Formula  Space group  System  Theory  Theoretical band gap [eV]
hexagonal CdIn2GeO6  P-6m2  -  HSEsol  0.0
rhombohedral HfZr3C3N  R3m  -  GGA-PBEsol  0.0
ScInSiGeO7  P1  -1.2% biaxial strain in the (001) plane  GGA-PBE  3.4
Co3Ni2Si10  Immm  +2% biaxial strain in the (001) plane  r²SCAN  0.0